HSE06-D3(BJ)//r²SCAN+rVV10 run on hydroxylated α-cristobalite SiO₂(101) (4.9 OH/nm², single silanols), etch step (*O)3Si(CH3) + H(g) → (*O)3Si(CH2•) + H2(g) (H• taking H), cell area 1.63 nm² (remark: this method missed its lab check on barriers; semilocal DFT tends to lower or remove radicals' barriers) finished: energy barrier from the adsorbed reactants to the transition state = 0.41 eV, E(TS) − E(separated reactants) = 0.37 eV, Ea,rev (from adsorbed products) = 0.36 eV, overall reaction barrier, taken as the greatest climb from any state to a later one on the energy profile including desorption = 0.41 eV
r²SCAN+SOC + Boltzmann transport with a constant mean free path run on hexagonal Sn₅Ir₆B₂ (space group #189), r²SCAN geometry (remark: the same calculation in r2SCAN missed its lab check) finished: ordinary RH (B ∥ a, B → 0, 295 K) = 3.15 ×10⁻¹⁰ m³/C, weak-field ordinary Hall constant at 295 K for a c-axis field (positive if hole-like) = -0.120 ×10⁻¹⁰ m³/C, orientation-averaged normal Hall coefficient at 295 K (low field, negative for n-type conduction) = 2.06 ×10⁻¹⁰ m³/C
r²SCAN+rVV10 run on tetragonal (P42/nmc) ZrO2 with La on 12.5% of the cation sites and compensating vacancies on 3.12% of the O sites, with the dopants clustered on neighbouring sites, stress-free, Zr28La4O62 cell (remark: not checked against measurements; the tetragonal cell is distorted, and is tetragonal only on average; the atoms moved further after the cell was relaxed, which leaves some stress) finished: shortest lattice parameter of the pseudocubic cell = 5.154 angstrom, intermediate edge length of the pseudocubic cell = 5.165 angstrom, longest edge of the pseudocubic cell = 5.234 angstrom
r²SCAN-D4//ωB97X-D3(BJ) run on gas-phase ion-pair formation e⁻ + LaCp → La⁺ + Cp⁻ + e⁻ (remark: not checked against measurements; a ground state's spin is unsure; an atom's spin-orbit lowering may be too small) finished: thermochemical threshold at 0 K = 7.82 eV